First-principles data

At the r2SCAN+rVV10 level, CaBaSi in Pnma shows a K0 of 34 GPa.
At the r2SCAN level, the (101̄1) facet of HgTi₁₁B₂₄ in R3̄m shows a surface energy per unit area of 2.59 J/m2.
According to r2SCAN+rVV10, the (10-10) surface of NaGeN in P63mc has a surface energy per unit area of 1.12 J/m2.
At the r2SCAN, against HSE06's band edges level, interstitial iron in Zr₇Sr₂O₁₆ in R3̄ shows a depth of the donor charge transition level from the CBM of 1.57 eV, an acceptor level above the VBM of 4.86 eV and a depth ΔE of the deepest defect level from the closer of Ec and Ev of 2.42 eV.
According to r2SCAN, CuIr₂Sc₃ in Cmmm has a ρ of 9.66 g/cc, an energy above the convex hull of competing phases of 14 meV/atom, a cohesive energy per atom of 5.89 eV/atom and a total density of states (TDOS) at EF of 0.51 per eV per atom.
At the r2SCAN level, Ca2Ni3Ge2 in Pmma shows a total magnetic moment per atom of 0.00 μB per atom.
According to r2SCAN, IrCo in P6̄m2 (spin-paired calculation) has a volume per atom of 12.3 Å^3/atom.
At the r2SCAN level, Hf2CoCuGe2 in P3m1 shows an elongation ratio of the Wulff shape of 1, a particle flatness (Wulff model) of 1.17, a surface area fraction of the dominant form on the equilibrium crystal shape of 20 %, a weighted surface energy of the Wulff shape of 2.047 J/m2, a formation energy of a 5-nanometer particle of -0.328 eV/atom and a sphericity (Wulff construction) of 0.97.
At the r2SCAN+rVV10 level, BaTe₂O₆ in Cmcm shows a heat of formation of -1.78 eV/atom.
At the r2SCAN level, Co₃Mn₂Th in P6/mmm shows a volume per atom of 15.2 Å^3/atom.
At the r2SCAN+U level, SnMn₂₄Si₇O₃₂F₁₆ in Cm shows a maximum on-site magnetic moment of 4.23 μ_B, a magnetic polarization J of 0.00 T and an energy by which FM order is favored over the best competing order of -23 meV per magnetic atom.
According to r2SCAN, Th3Pd2Ge4 in C2/m has a ρ of 10.06 g/cc, an energy above the convex hull of competing phases of -26 meV/atom, a cohesive energy per atom of 5.53 eV/atom and a total density of states (TDOS) at EF of 0.38 per eV per atom.